We ran DFT (PBEsol) on CdLiPO4 [Pnma, no. 62] (-2.25% uniaxial strain parallel to [100]) (remark: doubtful) and found that its hole conductivity effective mass (directional harmonic mean) is 2.362 mₑ.
We ran DFT (LDA) on osmium diantimonide [Pnnm, no. 58] (remark: doubtful: the gap is so narrow that the bands may be inverted) and found that its hole conductivity effective mass (directional harmonic mean) is 0.409 mₑ.
When Hf3SnPb2O9 [P-3m1, no. 164] is calculated with DFT (PBE), the hole conductivity effective mass (directional harmonic mean) is 0.485 mₑ.
When H2TeO3 [P1, no. 1] (at a pressure of 5 GPa) is calculated with DFT (PBEsol) (remark: doubtful), the hole conductivity effective mass (directional harmonic mean) is 1.807 mₑ.
We ran DFT (LDA) on Mo2Se3Te [P3m1] and found that its hole conductivity effective mass (directional harmonic mean) is 1.177 mₑ.
We ran PBE+rVV10L on HgHF [F-43m] and found that its hole conductivity effective mass (directional harmonic mean) is 0.839 mₑ.
We ran DFT (PBEsol) on Zn6SSe5 [Cm, no. 8] and found that its hole conductivity effective mass (directional harmonic mean) is 0.236 mₑ.
We ran TPSS on wurtzite magnesium oxide (in the ZnO lattice) and found that its hole conductivity effective mass (directional harmonic mean) is 1.087 mₑ.